According to DFT-r2SCAN, Ti2NbCu2Zn5 (space group P4/mbm) has a volume-specific absorption cross-section σ_abs/V of a small sphere in H₂O (400–700 nm) of 15 μm²/μm³ and a volume-specific absorption cross-section σ_abs/V of a small sphere in H₂O (700–1350 nm) of 4.0 μm²/μm³.
At the DFT-r2SCAN level, PdAu2Sn4 (space group C2/m) shows a volume-specific absorption cross-section σ_abs/V of a small sphere in H₂O (400–700 nm) of 11 μm²/μm³ and a volume-specific absorption cross-section σ_abs/V of a small sphere in H₂O (700–1350 nm) of 3.1 μm²/μm³.
At the DFT-r2SCAN level, Sc2SiSe (space group Cmcm) shows a volume-specific absorption cross-section σ_abs/V of a small sphere in H₂O (400–700 nm) of 16 μm²/μm³ and a volume-specific absorption cross-section σ_abs/V of a small sphere in H₂O (700–1350 nm) of 7.8 μm²/μm³.
At the DFT-r2SCAN level, Y2IrAu (space group P4/mmm) shows a volume-specific absorption cross-section σ_abs/V of a small sphere in H₂O (400–700 nm) of 25 μm²/μm³ and a volume-specific absorption cross-section σ_abs/V of a small sphere in H₂O (700–1350 nm) of 7.3 μm²/μm³.
According to DFT-r2SCAN, Fe13Si3 (space group Pm-3m) has a volume-specific absorption cross-section σ_abs/V of a small sphere in H₂O (400–700 nm) of 15 μm²/μm³ and a volume-specific absorption cross-section σ_abs/V of a small sphere in H₂O (700–1350 nm) of 5.7 μm²/μm³.
According to DFT-r2SCAN, La2Rh2Sn (space group Immm) has a volume-specific absorption cross-section σ_abs/V of a small sphere in H₂O (400–700 nm) of 14 μm²/μm³ and a volume-specific absorption cross-section σ_abs/V of a small sphere in H₂O (700–1350 nm) of 6.2 μm²/μm³.
At the DFT-r2SCAN level, YRhPt (space group Imma) shows a volume-specific absorption cross-section σ_abs/V of a small sphere in H₂O (400–700 nm) of 13 μm²/μm³ and a volume-specific absorption cross-section σ_abs/V of a small sphere in H₂O (700–1350 nm) of 3.8 μm²/μm³.
At the DFT-r2SCAN level, Ta3Nb2Ru (space group Imma) shows a volume-specific absorption cross-section σ_abs/V of a small sphere in H₂O (400–700 nm) of 12 μm²/μm³ and a volume-specific absorption cross-section σ_abs/V of a small sphere in H₂O (700–1350 nm) of 4.4 μm²/μm³.
According to DFT-r2SCAN, Ca2Rh4InGe3 (space group P-4m2) has a volume-specific absorption cross-section σ_abs/V of a small sphere in H₂O (400–700 nm) of 24 μm²/μm³ and a volume-specific absorption cross-section σ_abs/V of a small sphere in H₂O (700–1350 nm) of 5.3 μm²/μm³.
According to DFT-r2SCAN, Cu3Au2 (space group Immm) has a volume-specific absorption cross-section σ_abs/V of a small sphere in H₂O (400–700 nm) of 28 μm²/μm³ and a volume-specific absorption cross-section σ_abs/V of a small sphere in H₂O (700–1350 nm) of 2.1 μm²/μm³.
At the DFT-r2SCAN level, La3Al4Sn2 (space group P-62m) shows a volume-specific absorption cross-section σ_abs/V of a small sphere in H₂O (400–700 nm) of 12 μm²/μm³ and a volume-specific absorption cross-section σ_abs/V of a small sphere in H₂O (700–1350 nm) of 3.4 μm²/μm³.
According to DFT-r2SCAN, AlB2-type molybdenum diboride has a volume-specific absorption cross-section σ_abs/V of a small sphere in H₂O (400–700 nm) of 11 μm²/μm³ and a volume-specific absorption cross-section σ_abs/V of a small sphere in H₂O (700–1350 nm) of 2.5 μm²/μm³.
At the DFT-r2SCAN level, Ti5RhPt2 (space group P-4m2) shows a volume-specific absorption cross-section σ_abs/V of a small sphere in H₂O (400–700 nm) of 12 μm²/μm³ and a volume-specific absorption cross-section σ_abs/V of a small sphere in H₂O (700–1350 nm) of 4.1 μm²/μm³.
According to r2SCAN+rVV10, BiSbAs (space group C2/m) has a volume-specific absorption cross-section σ_abs/V of a small sphere in H₂O (400–700 nm) of 8.3 μm²/μm³ and a volume-specific absorption cross-section σ_abs/V of a small sphere in H₂O (700–1350 nm) of 2.9 μm²/μm³.
According to DFT-r2SCAN, MgNi4Rh (space group F-43m) has a volume-specific absorption cross-section σ_abs/V of a small sphere in H₂O (400–700 nm) of 13 μm²/μm³ and a volume-specific absorption cross-section σ_abs/V of a small sphere in H₂O (700–1350 nm) of 4.8 μm²/μm³.
According to DFT-r2SCAN, ordered Ta2Ga0.5Al0.5 (space group P4/mcc) has a volume-specific absorption cross-section σ_abs/V of a small sphere in H₂O (400–700 nm) of 12 μm²/μm³ and a volume-specific absorption cross-section σ_abs/V of a small sphere in H₂O (700–1350 nm) of 4.6 μm²/μm³.